Q: What does hybrid DFT (HSE06) give for Mg on Al's site next to Zr on Al's site in wurtzite AlN (P63mc) (charge +1, spin 1/2, about Cs symmetry, nucleus: Al with 4 N at 1.89 to 1.90 Å, 2.85 Å from the atom with the most spin)?
A: The quadrupole coupling eQVzz/h of ²⁷Al is 1.20 MHz, the field-gradient asymmetry η is 0.03, the net spin on the atom (in its Voronoi cell) is -0.005 electrons, the net s spin on the atom (in its PAW sphere) is 0.001 electrons, the net p spin on the atom (in its PAW sphere) is -0.002 electrons and the net d spin on the atom (in its PAW sphere) is -0.001 electrons.